{"formula": "PdRb2I6(110) surface", "sg": "Fm-3m", "case": "terminated by 2 I, with Rb2PdI2 beneath", "xc": "r²SCAN+rVV10", "outward displacement of the outermost I atoms relative to the slab centre [Å]": -0.04}
{"formula": "RhEuSr3O6(02-21) surface", "sg": "R-3c", "case": "O-terminated, with SrEuO (out of SrEuO2) and O beneath, from the bulk band edges", "xc": "r2SCAN", "IP [eV]": 3.26}
{"formula": "Cd4TeSe3", "sg": "Pmm2", "case": "substitutional Cr impurity at the Cd site, Wyckoff position 2h (0.5, 0.26, 0.54)", "xc": "r²SCAN+rVV10 with HSE06 band edges", "PL band width W(300 K) for electron capture by the +1 state [eV]": 0.30}
{"formula": "TcSO6F", "sg": "P21/c", "xc": "r²SCAN+rVV10", "calculated bandgap energy [eV]": 3.27}
{"formula": "GaAs", "case": "Ga on the As site neighboring a substitutional Sn impurity at the Ga site", "xc": "HSE06", "remark": "Ga_As–Sn_Ga(-1) can rearrange into a lower defect", "binding energy of the complex ((Ga_As–Sn_Ga)′ from Ga_As′′ + Sn_Ga^{•}, isolated defects minus complex) [eV]": 1.11}
{"formula": "Sc2Ba2O5(110) surface", "sg": "C2/c", "case": "terminated by a half layer of O, with O and Ba beneath", "xc": "r2SCAN", "offset of occupied surface levels above the VB edge [eV]": 0.33, "energy separation of unfilled surface states below the conduction-band bottom [eV]": 0.31, "tensile surface stress τ averaged over in-plane directions [N/m]": 0.6}
{"formula": "rock-salt PbTe", "sg": "Fm-3m", "case": "substitutional Li impurity at the Pb site, in the growth limit that most favours this defect", "xc": "r²SCAN+rVV10 with HSE06 band edges", "defect formation energy E^f for a mid-gap Fermi level [eV]": -0.05}
{"formula": "BaVOF4", "sg": "Fdd2", "case": "(100) surface, ending in OF (out of OF3) over 2 F (out of OF3) and Ba2V2F2, from the bulk band edges", "xc": "r²SCAN+U", "IP [eV]": 6.26}
{"formula": "Ni4Ti2HfSb4(110) surface", "sg": "I-42m", "case": "Ni-terminated, with Ti2Sb2 beneath, from the bulk band edges", "xc": "r2SCAN", "EA [eV]": 3.94}
{"formula": "SiC", "sg": "F-43m", "case": "interstitial N diffusion, 3C, charge state +1, unpaired electrons: 2", "xc": "HSE06", "remark": "If the spin changes on the way, to 0 unpaired electrons, the barrier in r2SCAN could be as low as 1.42 eV; If the spin changes on the way, to 0 unpaired electrons, the barrier in HSE06 could be as low as 1.19 eV", "3D migration barrier [eV]": 2.71}
{"formula": "Nb4TaC4(001) surface", "sg": "I4/m", "case": "Nb4TaC4-terminated, with Nb4TaC4 beneath", "xc": "r2SCAN", "tensile surface stress τ averaged over in-plane directions [N/m]": 2.8}
{"formula": "CuZr2Sb3(100) surface", "sg": "P-4m2", "case": "terminated by a half layer of ZrSb2, with ZrCuSb beneath", "xc": "r2SCAN", "tensile surface stress τ averaged over in-plane directions [N/m]": -1.3}